Computed values

ordered Al₀.₅Ga₀.₅SbO₄ (space group Cm, No. 8) / r²SCAN / enthalpy of formation -1.99 eV per atom
Zr₅Sc₄ (space group I4/mmm, No. 139), (110) slab, 13.5 Å thick layer / LDA / density of electronic states g(E) within roughly 0.2 eV on either side of the Fermi level 1.623 states/eV per atom
Al₂Si₂P₃Br₃ (space group P31m, No. 157), two-dimensional (2D) nanosheet, number of layers: 1 / HSE06+D3 (remark: doubtful) / ionization energy 6.65 eV
Hf3Rh3Ni2B (space group P-62m) / r²SCAN / density of electronic states g(E) within roughly 0.4 eV on either side of the Fermi level 0.411 states/eV per atom
Al₃NiRu₂U₃ (space group P31m, No. 157), neutral U interstitial, 27-atom supercell / GGA-PBEsol / density of electronic states g(E) within roughly 0.4 eV on either side of the Fermi level 1.841 states/eV per atom / spin polarisation of the electronic states near the Fermi level 36.60 % / total spin magnetic moment of the cell 11.92 Bohr magnetons / maximum atom-resolved spin moment 1.498 Bohr magnetons
anti-K2NiF4-type K₄OBr₂ / HSE / calculated electronic band gap 2.20 eV
CuAuSn (space group F-43m), (110) surface, 4.3 Å film / HSEsol / calculated electronic band gap 0.00 eV
ordered Sn₀.₀₆₂₅Ge₀.₇₅Si₀.₁₈₇₅ (space group P3m1, No. 156), Sb replacing Si (site 2 of 3), sublattice concentration 1/9 / r²SCAN+rVV10 (remark: doubtful: it includes the strain energy of another functional's geometry) / substitutional energy 0.81 eV
MgLa2SiO6 (space group I4/m), (100) surface, 5.4 Å film / GGA-PBEsol / ionization energy 5.72 eV
GeSb₄STe₆ (space group P-3m1, No. 164), Pb replacing Sb (next to 6 Te), sublattice concentration 1/12 / HSE / calculated widest DOS gap near the Fermi level E_F 0.291 eV / calculated highest occupied to lowest unoccupied eigenvalue gap 0.000 eV
Ni₇IrGeSi₇ (space group Pm, No. 6), Zn replacing Ni (site 7 of 7), sublattice concentration 1/14 / GGA-PBEsol / density of electronic states g(E) within roughly 0.4 eV on either side of the Fermi level 0.299 states/eV per atom
ordered GeSb₂Se₀.₅Te₃.₅ (space group Pm, No. 6), Br replacing Te (site 2 of 7), sublattice concentration 1/14 / HSE (remark: doubtful: it includes the strain energy of another functional's geometry) / substitutional energy 0.17 eV
WTi₅Ge₂Si₂ (space group Cmmm, No. 65), (010) slab, 4.4 Å thick layer / optB88-vdW / electron work function 3.87 eV
Pd2Te3 (space group R-3) / r²SCAN+SOC / density of electronic states g(E) within roughly 0.4 eV on either side of the Fermi level 0.501 states/eV per atom
AlZnCa₄ (space group P4/mmm, No. 123), (110) slab, 5.2 Å thick layer / WC (remark: doubtful: it includes the strain energy of another functional's geometry) / E_surf 0.66 J/m2
Ni₂PdPt₂Fe₂ (space group C2/m, No. 12), (100) slab, 8.1 Å thick layer / PBEsol+SOC / magnetization M 1.22 Bohr magnetons per atom
ordered ScTa₀.₅Nb₀.₅O₄ (space group Immm, No. 71), N replacing O (next to 2 Sc and 1 Ta), dopant: N, 4.17% / r²SCAN / total spin magnetic moment of the cell 1 Bohr magnetons / maximum atom-resolved spin moment 0.544 Bohr magnetons
mitrofanovite Pt₃Te₄ (space group R-3m, No. 166), Se replacing Te (site 2 of 2), sublattice concentration 1/16 / SevenNet-0 (machine-learned potential) (remark: doubtful: it includes the strain energy of another functional's geometry) / substitutional energy 0.12 eV
RbSb (space group P2₁2₁2₁, No. 19), (001) slab, 12.7 Å thick layer / vdW-DF-cx (remark: doubtful: it includes the strain energy of another functional's geometry) / E_surf 0.27 J/m2
Bi₂Se₃ (space group P2₁/m, No. 11), (100) slab, 7.2 Å thick layer / HSE / E_surf 0.07 J/m2
Cu₅Ag₂Ni (space group Cm, No. 8) / BLYP / density of electronic states g(E) within roughly 0.4 eV on either side of the Fermi level 0.469 states/eV per atom
Ga₂PtIrBa (space group P4/nmm, No. 129), (100) slab, 10.9 Å thick layer / r²SCAN-L / electron work function 3.35 eV
Sn₂YMg (space group I-42m, No. 121), neutral Mg-on-Y antisite (12-fold site), 32-atom supercell, elemental reference states / GGA-PBEsol / E_f 2.21 eV
SnNi₂LuLa (space group Cmmm, No. 65) / HSE / calculated electronic band gap 0.00 eV